Computed values

PET-OMAD-S (machine-learned potential) predicts that Ti2C (R-3m) has an energy difference ΔE with respect to the Fd-3m phase of 0.84 meV per atom.